First-principles data

Calculations on Ga substituting for V in InVO4 (space group Cmcm) (1 in 6) with r²SCAN+D3(BJ)-ATM yield a total spin magnetic moment of the cell of 2 Bohr magnetons and a highest spin moment of any atom of 0.801 Bohr magnetons.

Calculations on a free-standing 2D crystal of Pt3SeS5 (space group #8) (1 layer) with DFT-LDA (remark: doubtful) yield a CBM depth below vacuum of 4.6 eV.

With DFT (PBEsol), we obtain for Au3Cu3Ga (space group P63/m) (remark: without LO-TO splitting) a top zone-centre optical mode of 194 1/cm.

With DFT (PBEsol), we obtain for the point defect In_Mg in Mg2LaPt (space group #63) (1 in 12) a substitutional energy of -0.5 eV.

With r2SCAN meta-GGA, we obtain for Si2GeO6 (space group Cm) an elastic Debye temperature θ_D of 866.4 K.

Calculations on CSn3 (space group #59) with PET-OMat-S (machine-learned potential) yield a volume of 25 A^3/atom.

With DFT (PBEsol), we obtain for FeCoNi3(11-20) (space group #160) (6.1 Å film) a net magnetization of 1.3 μB/atom.

With r2SCAN meta-GGA, we obtain for ScAgAs2(100) (space group #129) (9.6 Å film) a surface energy per unit area of 1.1 J/m².

Calculations on the (10-10) surface of Hf6ZnSn2 (space group P-62m) (19.8 Å film) with optB86b-vdW (remark: doubtful: it includes the strain energy of another functional's geometry) yield a surface energy per unit area of 2.0 J/m².

Calculations on Nb substituting for W in WCrFe (space group Imma) (1 in 12) with SOGGA (remark: doubtful: it includes the strain energy of another functional's geometry) yield a substitutional energy of -0.2 eV.

With DFT (PBEsol), we obtain for RuPt4Pd3(100) (space group #139) (3.9 Å film) an average DOS within approximately ±0.2 eV of the Fermi level of 1.701 states/eV per atom.

With PBEsol+DMFT, we obtain for VMn5Ga4 (space group #123) a maximum long-time d-shell magnetic moment in the paramagnetic phase of 2.490 Bohr magnetons and a max. d-shell μ_inst of 2.935 Bohr magnetons.

Calculations on the point defect Si_Ga (site 3 of 4) in InGa4P4As (space group #8) (1 in 12) with HSE06 hybrid DFT (remark: doubtful: it includes the strain energy of another functional's geometry) yield a substitutional energy of 1.9 eV.

Calculations on a thin film exposing the (100) face of Ca4GeS5 (about 9 Å thick (on the ordered crystal's own axes)) with TM yield a VBM depth below vacuum of 4.2 eV.

With DFT-LDA, we obtain for the point defect Fe_Mo in TaMoN (space group #129) (1 in 8) (remark: doubtful: it includes the strain energy of another functional's geometry) a substitutional energy of 0.5 eV.

With HSE06 hybrid DFT, we obtain for a neutral Al-on-N antisite (site 1 of 2) in Ti5Al2N3 (space group R-3m) (40-atom cell) an average DOS within approximately ±0.4 eV of the Fermi level of 0.345 states/eV per atom.